Calculated properties

1. Zn substituting for one Si atom at a depth of 3.1 Å in Si-terminated C54 TiSi2(111), axes a < b < c: rev-vdW-DF2 (remark: this method missed its lab check on pure metals; the clean surface is partly reconstructed) energy to replace one silicon atom with zinc using the elemental solids as reservoirs 0.78 eV, ΔE_seg (this site minus the equivalent site at 4.4 Å depth) -0.11 eV
2. Si-terminated ZrSi2(021) slab with F substituted at one Si site 5.3 Å below the surface, axes c < a < b: rev-vdW-DF2 (remark: this method missed its lab check on pure metals) reaction energy for substituting F for Si, consuming HF(g) and yielding ½ H2(g) and Si(s) 1.66 eV